First-principles data

compound	case	theory	remark	initial-state O 1s core-level shift (CLS) from the mean O binding energy in the defect-free film [eV]	O 1s BE shift (initial state only, same atom, defective minus pristine) [eV]
low-density a-InGaZnO₄ (ρ = 5.53 g/cm³)	O atom (neighbours Ga at 1.81 Å (which has 4 O), Zn at 1.95 Å (5 O), In at 2.16 Å (5 O); 3.08 Å from the defect) at an O vacancy holding one H (charge +1; as H on metal; the missing O was bonded to 2 In, 1 Ga and 1 Zn; nearest metals Ga at 1.8 Å, In at 2.2 Å, In at 2.6 Å, Zn at 3.6 Å and Zn at 3.7 Å)	r2SCAN meta-GGA	not checked against measurements; a learned potential made the glass; includes a lasting rearrangement of the glass; without the cell's charged background, about 0.2 eV higher per unit of positive charge; with the core hole its sign may differ	-0.65	-0.85
a-In–Ga–Zn–O with cation ratio In:Ga:Zn = 4:2:3	O atom (bonded to 2 In and 2 Zn; 3.34 Å from the defect) at interstitial H (charge -1; as H on metal; nearest metals Zn at 1.8 Å, In at 1.9 Å, Zn at 3.0 Å, Zn at 3.1 Å and In at 3.2 Å)	r2SCAN meta-GGA	not checked against measurements; a learned potential made the glass; usually not the lowest form at this charge; without the cell's charged background, about 0.2 eV higher per unit of positive charge; with the core hole its sign may differ	-0.16	-0.08
a-In–Ga–Zn–O with cation ratio In:Ga:Zn = 3:1:2	O atom (bonded to 4 Zn; 2.91 Å from the defect) at an O vacancy holding one H (charge +1; as H on metal; the missing O was bonded to 2 In and 2 Zn; nearest metals Zn at 1.9 Å, In at 2.1 Å, In at 2.9 Å, Zn at 3.1 Å and Ga at 3.1 Å)	r2SCAN meta-GGA	not checked against measurements; a learned potential made the glass; without the cell's charged background, about 0.2 eV higher per unit of positive charge; with the core hole its sign may differ	-0.14	-0.11